Calculated properties

Crystal; Symmetry; System; Method; Remark; Result
LaPd₂In; P6₃/mmc; Lu on the La site, 1 in 8; GGA-PBE; -; density of states within about 0.4 eV of the Fermi energy 0.522 states/eV per atom
TaMoS₄; P-6m2; As on the S site (next to 3 Ta), 2.78% As; PBE+D3(BJ); -; density of states within about 0.4 eV of the Fermi energy 0.323 states/eV per atom
Hf₃Zr₂N₅; C2/m; O on the N site (site 3 of 3), 20% O; optB88-vdW; -; density of states within about 0.4 eV of the Fermi energy 0.334 states/eV per atom
Ti₂TaVSi₄; Pmm2; Pb on the vanadium site, 1 in 4; r²SCAN; -; density of states within about 0.4 eV of the Fermi energy 0.540 states/eV per atom
Ti₂NbN₃; C2/m; -; GGA-PBE; -; density of states within about 0.4 eV of the Fermi energy 0.447 states/eV per atom
HfZrN; Cmmm; C substituting for N (next to 4 Hf and 2 Zr), 1 in 8; GGA-PBEsol; -; density of states within about 0.4 eV of the Fermi energy 0.488 states/eV per atom
TiMoN₂; P3m1; P on the N site (site 4 of 4), 25% P; GGA-PBE; -; "density of states within about 0.4 eV of the Fermi energy 0.556 states/eV per atom; total magnetic moment per cell 0.000 μB; max. atomic spin moment ms 0.000 μB"
Ga₂Al₃; Immm; neutral H interstitial, 35-atom cell; DFT-LDA; -; density of states within about 0.4 eV of the Fermi energy 0.370 states/eV per atom
SrSi2; R-3m; -; vdW-DF-C09; -; density of states within about 0.4 eV of the Fermi energy 0.213 states/eV per atom
SnGe₇C₄; Cm; -; GFN1-xTB (tight binding); -; density of states within about 0.4 eV of the Fermi energy 0.113 states/eV per atom
LaRh3B; Pm-3m; O substituting for B, 25% O; GGA-PBEsol; doubtful; density of states within about 0.4 eV of the Fermi energy 0.698 states/eV per atom
HfTiNb₂N₄; Pmm2; neutral vacant N site (next to 2 Hf, 2 Nb and 2 Ti), 32-atom cell; GGA-PBEsol; -; density of states within about 0.4 eV of the Fermi energy 0.410 states/eV per atom
full-Heusler LiPd₂Ge; -; neutral antisite Li on the Pd sublattice, 32-atom cell; rev-vdW-DF2; doubtful: the average over energy may be far from the value at the Fermi level itself, and can even change the other way; density of states within about 0.4 eV of the Fermi energy 0.405 states/eV per atom
SrCu₂As₂; P-3m1; -; GGA-PBEsol; -; density of states within about 0.4 eV of the Fermi energy 0.618 states/eV per atom
WZrTe₄; Pmn2₁; -; DFT-LDA; -; density of states within about 0.4 eV of the Fermi energy 0.517 states/eV per atom
AuAg₅; P-3m1; -; GGA-PBE; doubtful; density of states within about 0.4 eV of the Fermi energy 0.252 states/eV per atom
RuIn₂; Fddd; -; r²SCAN; -; density of states within about 0.4 eV of the Fermi energy 0.175 states/eV per atom
Pt₂Si; P31m; Pd on the Pt site (11-fold site), 1 in 18; r²SCAN; -; density of states within about 0.4 eV of the Fermi energy 0.176 states/eV per atom
NbCo3; P4/mmm; under -2% of biaxial strain in the (001) plane; GGA-PBE; -; density of states within about 0.4 eV of the Fermi energy 1.073 states/eV per atom
Hf₄ZrCN₄; Imm2; -; GGA-PBEsol; -; "density of states within about 0.4 eV of the Fermi energy 0.276 states/eV per atom; enthalpy of mixing ΔH_mix from the Immm end members Hf₄ZrN₅ and Hf₄ZrC₅ -24.84 meV/atom"
InAlAsSb; R3m; Ge on the As site, 1 in 7; r²SCAN; -; density of states within about 0.4 eV of the Fermi energy 0.127 states/eV per atom
NbHfTe₄; P-6m2; -; r²SCAN+rVV10; -; density of states within about 0.4 eV of the Fermi energy 0.538 states/eV per atom
Hf₂Ti₂CN₃; R3m; neutral vacant Hf site (next to 6 N), 32-atom cell; DFT-LDA; -; density of states within about 0.4 eV of the Fermi energy 0.294 states/eV per atom
C54-TiSi₂; -; neutral N interstitial, under +2.4% of biaxial strain in the (001) plane, 36-atom cell; GGA-PBE; -; density of states within about 0.4 eV of the Fermi energy 0.358 states/eV per atom
BaIr₂P₂; I4/mmm; As on the P site, 10% As; r²SCAN; -; density of states within about 0.4 eV of the Fermi energy 0.441 states/eV per atom
YAlSi; Cmcm; -; MS2; -; density of states within about 0.4 eV of the Fermi energy 0.283 states/eV per atom
TaNbN₂; P3m1; -; r²SCAN; -; density of states within about 0.4 eV of the Fermi energy 0.166 states/eV per atom
Ti₂HfCN₂; P-3m1; Mo on the Ti site, 1 in 8; DFT-LDA; -; density of states within about 0.4 eV of the Fermi energy 0.303 states/eV per atom
TaPtSe₄; C2/c; -; r²SCAN; -; density of states within about 0.4 eV of the Fermi energy 0.491 states/eV per atom
hcp Cu; P63/mmc; -; rSCAN; -; density of states within about 0.4 eV of the Fermi energy 0.299 states/eV per atom
Ti2InN; P63/mmc; neutral Ti vacancy, 32-atom cell; DFT-LDA; -; density of states within about 0.4 eV of the Fermi energy 0.451 states/eV per atom
RuNiAgAl₂; I4mm; In on the Ag site, 1 in 5; GGA-PBEsol; -; density of states within about 0.4 eV of the Fermi energy 0.363 states/eV per atom